Sc4Ni2Ru in R-3m was studied in r²SCAN, where its formation enthalpy equals -0.44 eV per atom.
cubic Pd4SnSe8 in F-43m was studied in r²SCAN, where its Pd 4d PDOS at EF (states/eV/Pd atom) equals 0.73, its Sn 5s PDOS at EF (states/eV/Sn atom) equals 0.22, its Sn 5p PDOS at EF (states/eV/Sn atom) equals 0.35 and its Se 4p PDOS at EF (states/eV/Se atom) equals 0.71.
monoclinic BaPd2As2 in P21/m was studied in r²SCAN, where its formation enthalpy equals -0.84 eV per atom.
rhombohedral Mn2GaCr3O8 in R-3m was studied in r2SCAN+U, where its mean atomic volume equals 10.8 Å3/atom.